HfZr₃Ta₂N₆ (Cm), Cl_N (next to 2 Hf, 2 Ta and 2 Zr), substituted fraction x = 1/18 by DFT-HSE06 -> DOS near E_F (about ±0.4 eV) 0.283 states/eV per atom